Relaxed structures from a DFT study of Ti substituting for Al at the coincidence interface of Al3Sc(111) with Ta-terminated WC-type TaN(0001)

They can include metastable forms and reference structures, such as a clean host or a free molecule. Learned potentials proposed many of the starting structures, and made any amorphous part.

A slab (Al53N36Sc18Ta48Ti), relaxed in r2SCAN with the first 36 atoms held:
156
Lattice="8.6688 5.0049 0 -8.6688 5.0049 0 0 0 36.1" pbc="T T F"
N -0.005 0.007 13.74
N -4.333 2.506 13.737
N -1.443 2.498 13.74
N 1.446 2.506 13.737
N -5.771 5.012 13.74
N -2.895 5.012 13.74
N 0.008 5.012 13.74
N 2.885 5.012 13.74
N 5.788 5.012 13.74
N -4.333 7.503 13.74
N -1.443 7.511 13.737
N 1.446 7.503 13.74
Ta -1.443 0.837 15.244
Ta 1.446 0.835 15.197
Ta -5.78 3.341 15.197
Ta -2.886 3.341 15.197
Ta -0.001 3.341 15.197
Ta 2.894 3.341 15.197
Ta 5.779 3.341 15.197
Ta -4.333 5.842 15.244
Ta -1.443 5.84 15.197
Ta 1.447 5.842 15.244
Ta 4.336 5.84 15.197
Ta 0.004 8.346 15.197
Al -1.443 2.571 17.52
Al 4.336 2.571 17.52
Al -8.611 4.976 17.52
Al -5.834 4.976 17.52
Al -2.831 4.976 17.52
Al -0.055 4.976 17.52
Al 2.948 4.976 17.52
Al 5.724 4.976 17.52
Al 1.446 7.576 17.52
Sc -4.333 2.506 17.713
Sc 1.446 2.506 17.713
Sc -1.443 7.511 17.713
Ti -4.322 4.153 4.438
Ta -1.44 0.841 6.488
Ta -2.86 3.324 6.536
Ta 0.001 3.335 6.488
Ta 2.897 3.342 6.488
Ta 5.774 3.341 6.488
Ta -7.219 5.841 6.473
Ta -1.447 5.84 6.472
Ta 1.442 5.847 6.488
Ta 4.335 5.847 6.471
Ta -4.333 5.872 6.533
Ta 0.002 8.339 6.488
Ta 2.864 8.329 6.535
N 0 0.003 7.961
N -1.421 2.493 7.985
N 1.446 2.507 7.961
N 4.336 2.531 7.983
N -5.783 5.012 7.974
N -2.883 5.012 7.974
N 0.003 5.008 7.961
N 2.89 5.008 7.961
N 5.782 5.008 7.961
N -1.443 7.512 7.961
N 1.424 7.498 7.984
N 4.336 7.505 7.974
Ta -1.442 0.836 9.396
Ta 1.447 0.837 9.392
Ta -5.78 3.339 9.405
Ta -2.886 3.339 9.405
Ta 0.004 3.34 9.395
Ta 2.89 3.342 9.395
Ta 5.782 3.342 9.395
Ta -4.333 5.845 9.405
Ta -1.444 5.842 9.392
Ta 1.445 5.841 9.396
Ta 4.336 5.843 9.392
Ta -0.001 8.345 9.395
N 0.001 0.004 10.849
N 1.446 2.506 10.849
N 0.002 5.009 10.849
N 2.891 5.009 10.849
N 5.781 5.009 10.849
N -1.444 7.51 10.849
N -4.333 2.505 10.853
N -1.441 2.504 10.853
N 4.336 2.507 10.852
N -5.778 5.01 10.853
N -2.888 5.01 10.854
N 1.444 7.509 10.852
Ta -1.443 0.837 12.307
Ta 1.446 0.838 12.301
Ta -5.778 3.34 12.303
Ta -2.888 3.34 12.303
Ta 0.002 3.34 12.301
Ta 2.891 3.34 12.301
Ta 5.781 3.34 12.301
Ta -4.333 5.843 12.308
Ta -1.443 5.843 12.3
Ta 1.446 5.842 12.307
Ta 4.336 5.842 12.3
Ta 0.001 8.345 12.301
Sc -1.442 0.837 19.961
Al -5.795 3.351 20.002
Al -2.869 3.351 20.002
Al -0.015 3.35 20.005
Al 2.909 3.351 20.002
Al 5.764 3.351 20.003
Al -7.222 5.82 20.001
Sc -4.332 5.843 19.967
Al -1.443 5.819 20
Sc 1.447 5.842 19.96
Al 4.336 5.818 19.999
Al 0.021 8.357 20
Sc -7.222 4.178 22.35
Al -2.889 1.673 22.364
Al -0.003 1.671 22.372
Al 2.892 1.673 22.376
Al -4.336 4.184 22.373
Sc -1.448 4.178 22.352
Al 1.447 4.182 22.371
Sc 4.335 4.174 22.351
Al 7.224 4.181 22.366
Al -2.896 6.678 22.376
Al 0.001 6.681 22.364
Al 2.887 6.678 22.366
Sc -4.337 2.507 24.739
Al -1.452 2.506 24.716
Sc 1.438 2.515 24.745
Al 4.332 2.504 24.741
Al -8.656 5.008 24.737
Al -5.774 5.018 24.739
Al -2.892 5.014 24.749
Al 0 5.021 24.717
Al 2.901 5.005 24.738
Al 5.776 5.009 24.721
Sc -1.443 7.521 24.739
Al 1.445 7.52 24.723
Sc 7.213 5.841 27.043
Sc 1.446 5.861 27.045
Al 1.429 0.88 27.137
Al -2.906 3.318 27.113
Al -0.004 3.347 27.103
Al 2.852 3.339 27.142
Al -5.768 3.351 27.127
Sc -4.344 5.855 27.147
Al -1.43 5.88 27.114
Al -2.89 8.339 27.126
Al 4.334 5.885 27.152
Al -0.028 8.335 27.152
Sc 4.33 4.128 29.441
Sc -7.178 4.215 29.441
Sc -1.428 4.174 29.404
Al -0.039 1.698 29.533
Al -4.273 4.002 29.482
Al 1.411 4.205 29.534
Al -2.701 6.723 29.485
Al 5.781 6.648 29.592
Al 0.034 6.701 29.587
Al 2.914 6.655 29.613
Al -1.407 9.183 29.611

A slab (Al53N36Sc18Ta48Ti), relaxed in r2SCAN with the first 36 atoms held:
156
Lattice="8.6688 5.0049 0 -8.6688 5.0049 0 0 0 36.1" pbc="T T F"
N -0.005 0.007 13.74
N -4.333 2.506 13.737
N -1.443 2.498 13.74
N 1.446 2.506 13.737
N -5.771 5.012 13.74
N -2.895 5.012 13.74
N 0.008 5.012 13.74
N 2.885 5.012 13.74
N 5.788 5.012 13.74
N -4.333 7.503 13.74
N -1.443 7.511 13.737
N 1.446 7.503 13.74
Ta -1.443 0.837 15.244
Ta 1.446 0.835 15.197
Ta -5.78 3.341 15.197
Ta -2.886 3.341 15.197
Ta -0.001 3.341 15.197
Ta 2.894 3.341 15.197
Ta 5.779 3.341 15.197
Ta -4.333 5.842 15.244
Ta -1.443 5.84 15.197
Ta 1.447 5.842 15.244
Ta 4.336 5.84 15.197
Ta 0.004 8.346 15.197
Al -1.443 2.571 17.52
Al 4.336 2.571 17.52
Al -8.611 4.976 17.52
Al -5.834 4.976 17.52
Al -2.831 4.976 17.52
Al -0.055 4.976 17.52
Al 2.948 4.976 17.52
Al 5.724 4.976 17.52
Al 1.446 7.576 17.52
Sc -4.333 2.506 17.713
Sc 1.446 2.506 17.713
Sc -1.443 7.511 17.713
Ta -1.443 0.838 6.499
Ta 1.446 0.838 6.499
Ta -5.778 3.34 6.499
Ta -2.888 3.341 6.499
Ta 0.001 3.341 6.499
Ta 2.891 3.34 6.499
Ta 5.78 3.34 6.499
Ta -4.333 5.843 6.499
Ta -1.444 5.843 6.499
Ta 1.446 5.843 6.499
Ta 4.336 5.843 6.499
Ta 0.001 8.345 6.499
N 0.001 0.004 7.973
N -4.333 2.506 7.973
N -1.443 2.506 7.973
N 1.446 2.506 7.973
N 4.336 2.506 7.973
N -5.778 5.009 7.973
N -2.888 5.009 7.973
N 0.001 5.009 7.973
N 2.891 5.009 7.973
N 5.781 5.009 7.973
N -1.443 7.511 7.973
N 1.446 7.511 7.973
Ta -1.443 0.838 9.397
Ta 1.446 0.838 9.396
Ta -5.778 3.34 9.396
Ta -2.888 3.34 9.396
Ta 0.001 3.34 9.396
Ta 2.891 3.34 9.396
Ta 5.781 3.34 9.396
Ta -4.333 5.843 9.397
Ta -1.443 5.843 9.396
Ta 1.446 5.843 9.397
Ta 4.336 5.843 9.396
Ta 0.002 8.345 9.396
N 0 0.004 10.852
N -4.333 2.506 10.851
N -1.443 2.505 10.852
N 1.446 2.506 10.851
N 4.336 2.505 10.852
N -5.777 5.009 10.852
N -2.889 5.009 10.852
N 0.002 5.009 10.852
N 2.89 5.009 10.852
N 5.782 5.009 10.852
N -1.443 7.511 10.851
N 1.446 7.51 10.852
Ta -1.443 0.838 12.307
Ta 1.446 0.838 12.302
Ta -5.778 3.34 12.302
Ta -2.888 3.34 12.302
Ta 0.001 3.34 12.302
Ta 2.891 3.34 12.302
Ta 5.781 3.34 12.302
Ta -4.333 5.843 12.307
Ta -1.444 5.843 12.302
Ta 1.446 5.843 12.307
Ta 4.336 5.843 12.302
Ta 0.001 8.345 12.302
Sc -1.444 0.838 19.961
Al -5.798 3.353 20.001
Al -2.871 3.352 20.002
Al -0.017 3.351 20.003
Al 2.907 3.353 20.003
Al 5.761 3.351 20.001
Al -7.225 5.821 20.002
Sc -4.333 5.843 19.967
Al -1.444 5.819 20
Sc 1.446 5.844 19.96
Al 4.335 5.82 20.002
Al 0.018 8.357 20.003
Sc -1.447 4.177 22.349
Al -2.885 1.672 22.369
Al -0.003 1.674 22.368
Al 2.89 1.673 22.375
Sc -7.226 4.179 22.353
Al -4.337 4.18 22.37
Al 1.444 4.18 22.367
Sc 4.332 4.175 22.355
Al 7.225 4.181 22.369
Al -2.895 6.678 22.372
Al 0.004 6.676 22.369
Al 2.886 6.677 22.37
Al 0.003 0.011 24.732
Sc -4.337 2.505 24.739
Al -1.45 2.511 24.728
Sc 1.436 2.515 24.745
Al 4.327 2.514 24.739
Al -5.786 5.015 24.738
Al -2.895 5.015 24.726
Al -0.004 5.015 24.727
Al 2.888 5.007 24.733
Al 5.781 5.011 24.727
Sc -1.444 7.518 24.739
Al 1.445 7.512 24.727
Sc -1.447 0.845 27.065
Al -5.757 3.326 27.118
Al -2.914 3.32 27.134
Al 0.021 3.331 27.134
Sc -4.328 5.843 27.072
Sc 1.44 5.848 27.063
Al -1.436 5.881 27.134
Al 4.331 5.86 27.121
Al -2.86 8.338 27.121
Al -0.011 8.345 27.121
Al 1.465 0.894 27.181
Al 2.856 3.301 27.182
Sc -1.445 4.178 29.426
Sc 4.35 4.188 29.436
Sc 1.444 9.168 29.434
Al -2.901 1.71 29.571
Al 0.047 1.67 29.571
Al -4.355 4.126 29.557
Al 1.471 4.144 29.568
Ti -5.736 6.656 29.613
Al -2.855 6.728 29.56
Al -0.035 6.673 29.569
Al 2.918 6.676 29.551
Al -1.426 9.162 29.551

A slab (Al53N36Sc18Ta48Ti, net moment 3.1 μB), relaxed in r2SCAN with the first 36 atoms held:
156
Lattice="8.6688 5.0049 0 -8.6688 5.0049 0 0 0 36.1" pbc="T T F"
N -0.005 0.007 13.74
N -4.333 2.506 13.737
N -1.443 2.498 13.74
N 1.446 2.506 13.737
N -5.771 5.012 13.74
N -2.895 5.012 13.74
N 0.008 5.012 13.74
N 2.885 5.012 13.74
N 5.788 5.012 13.74
N -4.333 7.503 13.74
N -1.443 7.511 13.737
N 1.446 7.503 13.74
Ta -1.443 0.837 15.244
Ta 1.446 0.835 15.197
Ta -5.78 3.341 15.197
Ta -2.886 3.341 15.197
Ta -0.001 3.341 15.197
Ta 2.894 3.341 15.197
Ta 5.779 3.341 15.197
Ta -4.333 5.842 15.244
Ta -1.443 5.84 15.197
Ta 1.447 5.842 15.244
Ta 4.336 5.84 15.197
Ta 0.004 8.346 15.197
Al -1.443 2.571 17.52
Al 4.336 2.571 17.52
Al -8.611 4.976 17.52
Al -5.834 4.976 17.52
Al -2.831 4.976 17.52
Al -0.055 4.976 17.52
Al 2.948 4.976 17.52
Al 5.724 4.976 17.52
Al 1.446 7.576 17.52
Sc -4.333 2.506 17.713
Sc 1.446 2.506 17.713
Sc -1.443 7.511 17.713
Ta -1.444 0.838 6.499
Ta 1.446 0.838 6.499
Ta -5.778 3.34 6.499
Ta -2.888 3.34 6.499
Ta 0.001 3.34 6.499
Ta 2.891 3.34 6.499
Ta 5.78 3.34 6.499
Ta -4.333 5.843 6.499
Ta -1.444 5.843 6.499
Ta 1.446 5.843 6.499
Ta 4.336 5.843 6.499
Ta 0.001 8.345 6.499
N 0.001 0.004 7.973
N -4.333 2.506 7.973
N -1.443 2.506 7.973
N 1.446 2.506 7.973
N 4.336 2.506 7.973
N -5.778 5.009 7.973
N -2.888 5.009 7.973
N 0.001 5.009 7.973
N 2.891 5.009 7.973
N 5.781 5.009 7.973
N -1.443 7.511 7.973
N 1.446 7.511 7.973
Ta -1.443 0.838 9.396
Ta 1.446 0.838 9.396
Ta -5.778 3.34 9.396
Ta -2.888 3.34 9.396
Ta 0.001 3.34 9.396
Ta 2.891 3.34 9.396
Ta 5.781 3.34 9.396
Ta -4.333 5.843 9.396
Ta -1.444 5.843 9.396
Ta 1.446 5.843 9.396
Ta 4.336 5.843 9.396
Ta 0.001 8.345 9.396
N 0 0.004 10.851
N -4.333 2.506 10.851
N -1.443 2.505 10.851
N 1.446 2.506 10.851
N 4.336 2.505 10.851
N -5.777 5.009 10.851
N -2.889 5.009 10.852
N 0.002 5.009 10.851
N 2.89 5.009 10.852
N 5.782 5.009 10.851
N -1.443 7.511 10.851
N 1.446 7.51 10.851
Ta -1.443 0.838 12.307
Ta 1.446 0.838 12.301
Ta -5.778 3.34 12.302
Ta -2.888 3.34 12.302
Ta 0.001 3.34 12.302
Ta 2.891 3.34 12.302
Ta 5.781 3.34 12.302
Ta -4.333 5.843 12.307
Ta -1.443 5.843 12.301
Ta 1.446 5.843 12.307
Ta 4.336 5.843 12.301
Ta 0.001 8.345 12.301
Sc -1.444 0.84 19.965
Al -5.795 3.349 20.003
Al -2.871 3.353 20.001
Al -0.017 3.351 20.002
Al 2.911 3.353 20.001
Al 5.766 3.351 20.003
Al -7.223 5.817 19.999
Sc -4.332 5.843 19.961
Al -1.444 5.82 20
Sc 1.445 5.842 19.965
Al 4.336 5.821 20.001
Al 0.018 8.356 20.002
Sc -1.45 4.178 22.347
Al -2.882 1.675 22.373
Al -0.009 1.672 22.375
Sc -7.226 4.171 22.352
Al -4.336 4.182 22.369
Al 1.442 4.184 22.373
Sc 4.337 4.18 22.351
Al 7.225 4.179 22.364
Al -5.771 6.675 22.363
Al -2.894 6.678 22.37
Al 0.002 6.671 22.372
Al 2.887 6.677 22.365
Al 0.008 0.009 24.73
Sc -4.341 2.506 24.736
Sc 1.465 2.498 24.725
Al -5.772 5.006 24.733
Al -2.888 5.01 24.735
Al 2.894 5.003 24.731
Al 5.789 5.02 24.72
Al -4.325 7.51 24.735
Sc -1.444 7.522 24.737
Al 1.441 7.504 24.721
Al -1.432 2.53 24.769
Al -0.011 4.988 24.767
Al 1.442 0.884 27.131
Al -5.734 3.334 27.125
Al -2.877 3.334 27.138
Al 2.854 3.328 27.132
Sc -4.327 5.842 27.085
Al -1.429 5.842 27.137
Sc 7.215 5.815 27.075
Sc 1.469 5.87 27.075
Al 4.34 5.875 27.127
Al -2.859 8.314 27.126
Al -0.022 8.328 27.131
Ti 0.006 3.341 27.179
Sc 4.369 4.18 29.413
Sc 1.464 9.154 29.414
Al 0.063 1.649 29.548
Al 1.501 4.139 29.544
Sc -1.451 4.182 29.504
Al -2.91 1.692 29.601
Al 2.871 1.687 29.571
Al -4.345 4.109 29.569
Al -2.832 6.727 29.568
Al -0.024 6.692 29.596
Al 2.923 6.664 29.59
Al -1.413 9.164 29.588

A slab (Al53N36Sc18Ta48Ti, net moment 2.5 μB), relaxed in r2SCAN with the first 36 atoms held:
156
Lattice="8.6688 5.0049 0 -8.6688 5.0049 0 0 0 36.1" pbc="T T F"
N -0.005 0.007 13.74
N -4.333 2.506 13.737
N -1.443 2.498 13.74
N 1.446 2.506 13.737
N -5.771 5.012 13.74
N -2.895 5.012 13.74
N 0.008 5.012 13.74
N 2.885 5.012 13.74
N 5.788 5.012 13.74
N -4.333 7.503 13.74
N -1.443 7.511 13.737
N 1.446 7.503 13.74
Ta -1.443 0.837 15.244
Ta 1.446 0.835 15.197
Ta -5.78 3.341 15.197
Ta -2.886 3.341 15.197
Ta -0.001 3.341 15.197
Ta 2.894 3.341 15.197
Ta 5.779 3.341 15.197
Ta -4.333 5.842 15.244
Ta -1.443 5.84 15.197
Ta 1.447 5.842 15.244
Ta 4.336 5.84 15.197
Ta 0.004 8.346 15.197
Al -1.443 2.571 17.52
Al 4.336 2.571 17.52
Al -8.611 4.976 17.52
Al -5.834 4.976 17.52
Al -2.831 4.976 17.52
Al -0.055 4.976 17.52
Al 2.948 4.976 17.52
Al 5.724 4.976 17.52
Al 1.446 7.576 17.52
Sc -4.333 2.506 17.713
Sc 1.446 2.506 17.713
Sc -1.443 7.511 17.713
Ti -2.889 6.678 4.4
Ta -1.445 0.844 6.491
Ta 1.442 0.834 6.49
Ta -5.784 3.339 6.49
Ta -2.889 3.343 6.478
Ta 0.007 3.339 6.49
Ta 2.894 3.339 6.478
Ta 5.781 3.366 6.525
Ta -4.355 5.83 6.525
Ta -1.422 5.83 6.525
Ta 1.45 5.838 6.49
Ta 4.338 5.849 6.491
Ta -0.001 8.344 6.478
N 0.001 0.005 7.964
N -4.334 2.505 7.964
N -1.442 2.506 7.964
N 1.445 2.505 7.964
N 4.332 2.508 7.972
N -5.797 4.997 7.982
N -2.888 5.004 7.972
N 0.021 4.997 7.982
N 2.891 5.01 7.964
N 5.781 5.031 7.982
N -1.44 7.513 7.972
N 1.447 7.51 7.964
Ta -1.443 0.84 9.396
Ta 1.444 0.837 9.396
Ta -5.78 3.339 9.396
Ta -2.888 3.341 9.393
Ta 0.003 3.339 9.396
Ta 2.892 3.34 9.393
Ta 5.78 3.342 9.403
Ta -4.335 5.842 9.403
Ta -1.442 5.842 9.403
Ta 1.448 5.842 9.396
Ta 4.336 5.845 9.396
Ta 0.001 8.345 9.392
N -4.333 2.507 10.85
N 1.447 2.506 10.85
N 0 0.004 10.85
N -1.444 2.506 10.85
N 4.335 2.505 10.853
N -5.778 5.008 10.853
N -2.889 5.008 10.853
N 0.004 5.008 10.853
N 2.89 5.009 10.85
N 5.782 5.011 10.853
N -1.443 7.511 10.852
N 1.446 7.51 10.85
Ta -1.443 0.838 12.307
Ta 1.446 0.838 12.301
Ta -5.778 3.34 12.301
Ta -2.888 3.34 12.301
Ta 0.002 3.34 12.301
Ta 2.891 3.34 12.301
Ta 5.781 3.34 12.302
Ta -4.333 5.843 12.308
Ta -1.443 5.843 12.302
Ta 1.446 5.843 12.307
Ta 4.336 5.843 12.301
Ta 0.002 8.345 12.3
Sc -1.442 0.837 19.961
Al -5.795 3.351 20.002
Al -2.87 3.351 20.002
Al -0.015 3.35 20.005
Al 2.909 3.351 20.002
Al 5.764 3.351 20.003
Al -7.222 5.82 20.001
Sc -4.332 5.843 19.967
Al -1.442 5.819 20
Sc 1.448 5.842 19.96
Al 4.337 5.818 19.999
Al 0.02 8.357 20
Sc -7.222 4.178 22.349
Al -2.889 1.673 22.364
Al -0.002 1.671 22.372
Al 2.892 1.673 22.376
Al -4.336 4.184 22.373
Sc -1.448 4.178 22.352
Al 1.447 4.181 22.37
Sc 4.334 4.174 22.351
Al 7.224 4.181 22.366
Al -2.896 6.678 22.375
Al 0.001 6.681 22.364
Al 2.887 6.678 22.366
Sc -4.337 2.507 24.739
Al -1.451 2.506 24.716
Sc 1.438 2.516 24.746
Al 4.333 2.504 24.741
Al -8.656 5.009 24.736
Al -5.774 5.018 24.739
Al -2.892 5.015 24.748
Al 0 5.021 24.717
Al 2.901 5.005 24.738
Al 5.776 5.01 24.721
Sc -1.443 7.521 24.739
Al 1.445 7.519 24.723
Sc 7.214 5.842 27.042
Sc 1.446 5.861 27.045
Al 1.43 0.88 27.137
Al -2.906 3.318 27.113
Al -0.004 3.348 27.102
Al 2.853 3.34 27.142
Al -5.768 3.352 27.127
Sc -4.344 5.855 27.146
Al -1.429 5.88 27.113
Al -2.889 8.339 27.126
Al 4.334 5.885 27.152
Al -0.028 8.335 27.151
Sc 4.331 4.129 29.441
Sc -7.178 4.215 29.439
Sc -1.427 4.175 29.404
Al -0.038 1.698 29.532
Al -4.273 4.002 29.482
Al 1.412 4.205 29.534
Al -2.701 6.723 29.485
Al 5.781 6.649 29.591
Al 0.034 6.701 29.587
Al 2.914 6.655 29.613
Al -1.407 9.184 29.61

A slab (Al53N36Sc18Ta48Ti, net moment 3.6 μB), relaxed in r2SCAN with the first 36 atoms held:
156
Lattice="8.6688 5.0049 0 -8.6688 5.0049 0 0 0 36.1" pbc="T T F"
N -0.005 0.007 13.74
N -4.333 2.506 13.737
N -1.443 2.498 13.74
N 1.446 2.506 13.737
N -5.771 5.012 13.74
N -2.895 5.012 13.74
N 0.008 5.012 13.74
N 2.885 5.012 13.74
N 5.788 5.012 13.74
N -4.333 7.503 13.74
N -1.443 7.511 13.737
N 1.446 7.503 13.74
Ta -1.443 0.837 15.244
Ta 1.446 0.835 15.197
Ta -5.78 3.341 15.197
Ta -2.886 3.341 15.197
Ta -0.001 3.341 15.197
Ta 2.894 3.341 15.197
Ta 5.779 3.341 15.197
Ta -4.333 5.842 15.244
Ta -1.443 5.84 15.197
Ta 1.447 5.842 15.244
Ta 4.336 5.84 15.197
Ta 0.004 8.346 15.197
Al -1.443 2.571 17.52
Al 4.336 2.571 17.52
Al -8.611 4.976 17.52
Al -5.834 4.976 17.52
Al -2.831 4.976 17.52
Al -0.055 4.976 17.52
Al 2.948 4.976 17.52
Al 5.724 4.976 17.52
Al 1.446 7.576 17.52
Sc -4.333 2.506 17.713
Sc 1.446 2.506 17.713
Sc -1.443 7.511 17.713
Ta -1.444 0.838 6.499
Ta 1.446 0.838 6.499
Ta -5.778 3.34 6.499
Ta -2.888 3.34 6.499
Ta 0.001 3.34 6.499
Ta 2.891 3.34 6.499
Ta 5.78 3.34 6.499
Ta -4.333 5.843 6.499
Ta -1.444 5.843 6.499
Ta 1.446 5.843 6.499
Ta 4.336 5.843 6.499
Ta 0.001 8.345 6.499
N 0.001 0.004 7.973
N -4.333 2.506 7.973
N -1.443 2.506 7.973
N 1.446 2.506 7.973
N 4.336 2.506 7.973
N -5.778 5.009 7.973
N -2.888 5.009 7.973
N 0.001 5.009 7.973
N 2.891 5.009 7.973
N 5.781 5.009 7.973
N -1.443 7.511 7.973
N 1.446 7.511 7.973
Ta -1.443 0.838 9.396
Ta 1.446 0.838 9.396
Ta -5.778 3.34 9.396
Ta -2.888 3.34 9.396
Ta 0.001 3.34 9.396
Ta 2.891 3.34 9.396
Ta 5.781 3.34 9.396
Ta -4.333 5.843 9.396
Ta -1.444 5.843 9.396
Ta 1.446 5.843 9.396
Ta 4.336 5.843 9.396
Ta 0.001 8.345 9.396
N 0 0.004 10.852
N -4.333 2.506 10.851
N -1.443 2.505 10.851
N 1.446 2.506 10.851
N 4.336 2.505 10.851
N -5.777 5.009 10.851
N -2.889 5.009 10.852
N 0.002 5.009 10.851
N 2.89 5.009 10.852
N 5.782 5.009 10.851
N -1.443 7.511 10.851
N 1.446 7.51 10.851
Ta -1.443 0.838 12.307
Ta 1.446 0.838 12.301
Ta -5.778 3.34 12.302
Ta -2.888 3.34 12.302
Ta 0.002 3.34 12.302
Ta 2.891 3.34 12.302
Ta 5.781 3.34 12.302
Ta -4.333 5.843 12.307
Ta -1.444 5.843 12.302
Ta 1.446 5.843 12.307
Ta 4.336 5.843 12.301
Ta 0.001 8.345 12.301
Sc -1.444 0.838 19.961
Al -5.797 3.352 20
Al -2.871 3.352 20.001
Al -0.017 3.351 20.003
Al 2.907 3.353 20.002
Al 5.761 3.352 20.001
Al -7.224 5.821 20.001
Sc -4.333 5.842 19.968
Al -1.444 5.82 19.999
Sc 1.446 5.844 19.96
Al 4.335 5.82 20.002
Al 0.018 8.358 20.002
Sc -1.447 4.177 22.348
Al -2.886 1.673 22.368
Al -0.003 1.674 22.368
Al 2.891 1.673 22.374
Sc -7.224 4.179 22.352
Al -4.336 4.182 22.371
Al 1.445 4.18 22.367
Sc 4.333 4.174 22.353
Al 7.225 4.182 22.368
Al -2.895 6.678 22.373
Al 0.003 6.678 22.367
Al 2.886 6.677 22.369
Al 0.004 0.01 24.731
Sc -4.338 2.505 24.738
Al -1.449 2.511 24.724
Sc 1.438 2.515 24.744
Al 4.33 2.513 24.741
Al -5.783 5.015 24.739
Al -2.892 5.015 24.732
Al -0.003 5.016 24.724
Al 2.891 5.008 24.732
Al 5.779 5.012 24.725
Sc -1.442 7.521 24.738
Al 1.444 7.515 24.726
Sc -1.451 0.848 27.06
Al -5.759 3.325 27.117
Al -2.916 3.32 27.128
Al 0.012 3.337 27.119
Sc -4.336 5.849 27.1
Al -1.437 5.887 27.129
Sc 1.438 5.852 27.059
Al 4.33 5.867 27.123
Al -2.86 8.344 27.119
Al -0.015 8.345 27.122
Al 1.45 0.888 27.17
Al 2.855 3.32 27.171
Sc -1.438 4.177 29.409
Sc 4.357 4.188 29.436
Sc 1.451 9.165 29.436
Al -4.336 4.078 29.545
Al -2.801 6.738 29.549
Al -2.892 1.7 29.576
Al 0.042 1.677 29.556
Al 1.464 4.148 29.554
Ti -5.716 6.649 29.59
Al -0.02 6.674 29.573
Al 2.915 6.668 29.571
Al -1.418 9.173 29.57
